a C dangling bond (backed by three Si) near the interface of SiO2 on the polar faces of 4H-SiC (model 2), 1.0 Å into the 4H-SiC from interface 2, the C face, (000-1), of 4H-SiC against SiO2
functional: HSE06
remark: one site in one model; one charge is only metastable; this method failed its lab check
(+1/0) charge transition level above the VBM of 4H-SiC: -0.26 eV
E_C − ε(+1/0) of 4H-SiC: 3.40 eV
(+1/0) charge transition level above the VBM of amorphous SiO2: 2.46 eV
conduction band minimum of amorphous SiO2 minus the (+1/0) charge transition level: 5.01 eV